DFT results

HfO4Si (I41/amd), pair made of a Si-on-Hf antisite and an Al substitutional on Si, charge 0, spin 1/2, about C1 symmetry, nucleus: O with 2 Si at 1.64 to 1.93 Å and 1 Hf at 2.19 Å, 2.48 Å from the atom with the most spin by HSE06 (remark: a lower, rearranged state exists) => principal ¹⁷O hyperfine value (smallest in size) -7.34 MHz, principal ¹⁷O hyperfine value (middle in size) -7.36 MHz, principal ¹⁷O hyperfine value (largest in size) -15.2 MHz, core-polarization part of the isotropic ¹⁷O hyperfine coupling 1.74 MHz
bare monoclinic HfO2(001), intact adsorbed H2O2, coverage 0.95 per nm² by r2SCAN on r2SCAN+rVV10 geometries (remark: the surface is metastable, as it has a lower form; at best metastable, as a reacted form is lower; a bond of the surface opens) => shift of the vacuum level by the adsorbate (relative to the adsorbate-free surface) -0.22 eV
Al(N(CH3)2)2Cp adsorbed on Al/Cu-terminated η2-CuAl(001) (axes b < c < a) by rev-vdW-DF2 (remark: this method missed its lab check on binding energies; an adsorbate's ring lies on the surface, and has nearly left its metal) => harmonic free energy of adsorption at 10 Pa (200 °C) -1.45 eV, harmonic free energy of adsorption at 10 Pa (300 °C) -1.08 eV, harmonic free energy of adsorption at 10 Pa (400 °C) -0.72 eV
IM2 in aqueous F⁻ attack cleaving the Si–N bond of the silicon nitride model cluster Si(NH2)2(OH)–NHSiH3, 4 further explicit waters, etchant at 1 mol/L, associative path; at this point: adduct by B3LYP-D4/C-PCM => Si-N distance (bond to the leaving group) 2.105 Å, Si-F distance (new bond) 1.712 Å, angle between the new bond and the bond to the leaving group 178 degrees